Q: What does HSE06 on r2SCAN geometries give for a Ga atom (bonded to 5 O at 1.85 to 2.02 Å) in amorphous In-Ga-Zn-O (In:Ga:Zn = 2:3:1) (no defects, quench #3) (remark: such values missed their lab check; a learned potential made the glass)?
A: The quadrupole coupling C_Q of ⁷¹Ga is -12.3 MHz.

Q: What does DFT (r2SCAN) give for a Ga atom (with a share of the trapped electrons; neighbours O at 1.85, 1.96 and 1.98 Å; nearest metal In at 2.73 Å; 2.54 Å from the defect) at interstitial H (charge -1; as a hydroxyl; nearest metals Ga at 2.4 Å, Ga at 2.5 Å, Ga at 2.5 Å, In at 2.9 Å and Ga at 3.2 Å) in a-InGaO (In:Ga = 1:2) (remark: such values missed their lab check; a learned potential made the glass; metals trap two of the electrons, and in HSE06 such forms are almost never as stable as charge +1)?
A: The quadrupole coupling C_Q of ⁷¹Ga is 23.5 MHz and the field-gradient asymmetry η is 0.49.

Q: What does HSE06 on r2SCAN geometries give for a Ga atom (bonded to 5 O; 3.32 Å from the defect) at an O vacancy (charge 0; the missing O was bonded to 3 Ga; nearest metals Ga at 2.1 Å, Ga at 2.1 Å, Ga at 2.3 Å, Ga at 3.0 Å and Ga at 3.2 Å) in amorphous Ga₂O₃ (a-Ga₂O₃) (remark: such values missed their lab check; a learned potential made the glass)?
A: The quadrupole coupling C_Q of ⁷¹Ga is 17.8 MHz.

Task: estimate the HSE06 on r2SCAN geometries result for a Ga atom (bonded to 4 O; 3.21 Å from the defect) at an O vacancy with one H 4.1 Å away (charge +1; as H on metal; the missing O was bonded to 3 Ga; the metals nearest to the vacant site are Ga at 2.2 Å, Ga at 2.6 Å, Ga at 2.9 Å, Ga at 3.1 Å and Ga at 3.1 Å) in a-InGaO (In:Ga = 1:5) (remark: such values missed their lab check; a learned potential made the glass).
Answer: quadrupole coupling C_Q of ⁷¹Ga 16.0 MHz

Task: estimate the LAK on r2SCAN geometries result for a Ga atom (bonded to 4 O; 2.57 Å from the defect) at an O vacancy holding one H (charge +1; as H on metal; the missing O was bonded to 1 In and 2 Ga; nearest metals Ga at 1.6 Å, Ga at 2.8 Å, In at 2.8 Å, In at 2.9 Å and Zn at 3.2 Å) in amorphous In-Ga-Zn-O (In:Ga:Zn = 1:2:1) (remark: such values missed their lab check; a learned potential made the glass).
Answer: quadrupole coupling C_Q of ⁷¹Ga 26.4 MHz

Q: What does DFT (r2SCAN) give for a Ga atom (bonded to 4 O; 3.98 Å from the defect) at interstitial H (charge -1; as a hydroxyl; nearest metals Zn at 2.5 Å, In at 2.6 Å, In at 2.7 Å, In at 2.7 Å and In at 2.7 Å) in non-crystalline InGaZnO₄ formed by cooling at 3 kelvin per picosecond (remark: such values missed their lab check; a learned potential made the glass; metals trap two of the electrons, and in HSE06 such forms are almost never as stable as charge +1; includes a lasting rearrangement of the glass)?
A: The quadrupole coupling C_Q of ⁷¹Ga is 8.8 MHz and the field-gradient asymmetry η is 0.65.

Q: What does HSE06 on r2SCAN geometries give for a Ga atom (with a share of the trapped electrons; neighbours O at 1.94, 1.96 and 1.99 Å; nearest metal Zn at 2.49 Å; 2.6 Å from the defect) at interstitial H (charge -1; as a hydroxyl; nearest metals Ga at 2.4 Å, Ga at 2.5 Å, Ga at 2.5 Å, Ga at 2.6 Å and Zn at 2.6 Å) in amorphous Ga-Zn oxide (Ga:Zn = 5:1) (remark: such values missed their lab check; a learned potential made the glass; metals trap two of the electrons; includes a lasting rearrangement of the glass)?
A: The quadrupole coupling C_Q of ⁷¹Ga is -29.6 MHz and the field-gradient asymmetry η is 0.27.

Q: What does HSE06 on r2SCAN geometries give for a Ga atom (bonded to 4 O; 2.94 Å from the defect) at interstitial H (charge -1; as a hydroxyl; nearest metals Ga at 2.4 Å, Zn at 2.5 Å, Zn at 2.6 Å, Zn at 2.6 Å and Ga at 2.7 Å) in amorphous Ga-Zn oxide (Ga:Zn = 2:1) (remark: such values missed their lab check; a learned potential made the glass; metals trap two of the electrons; includes a lasting rearrangement of the glass)?
A: The quadrupole coupling C_Q of ⁷¹Ga is 15.7 MHz.